Calculated properties

Compound, Case, Theory, Remark, Zero-point correction to the activation barrier (from the adsorbed state) [eV], Zero-point correction to the transition-state energy (relative to the separated reactants) [eV], Zero-point correction to the adsorption energy before reaction [eV], Zero-point correction to the reaction energy (from the separated reactants to the product) [eV]
otherwise H-covered Si(001)-(2×1) with SB steps (rebonded), "reaction SiHCl3(g) → SiHCl2* + Cl* (dissociative adsorption) at the two atoms of the upper terrace's last dimer (bare Si and bare Si), surface supercell of 4.73 nm²", r2SCAN+rVV10, a bare dimer is flat rather than buckled in some state, -0.01, -0.01, 0.00, 0.02